Computed values

SrMg2I6 [C2/m] by LDA -> hole effective mass (harmonic mean over directions) 0.772 m_0
ordered Al₁.₅Ga₂.₅C₃ [Pm] by LAK -> hole effective mass (harmonic mean over directions) 0.475 m_0, median optical excitation energy 5.996 eV
Ti2RuNiSb2 [I-42d] by r2SCAN+rVV10 -> hole effective mass (harmonic mean over directions) 0.711 m_0
NaAgF₂ [C2/m] by r2SCAN+D4 (remark: doubtful) -> hole effective mass (harmonic mean over directions) 1.420 m_0